TlAgSe [P213]
functional: HSE
theoretical smallest direct gap: 1.93 eV

Rb$_2$HfS$_3$ [P6$_3$/mcm]
functional: HSE
theoretical smallest direct gap: 2.05 eV

LiBeBO$_3$ [Cc]
functional: r²SCAN
theoretical smallest direct gap: 7.66 eV

CsTaF$_6$ [Fm$\bar{3}$m]
functional: HSE
theoretical smallest direct gap: 8.82 eV